SmGdCrNiSi4 [Pmmn], (010) surface | r²SCAN | surface energy γ 1.48 J m⁻²
MgLa2GeO6 [P-1, #2], (110) face | r²SCAN | surface energy γ 1.36 J m⁻²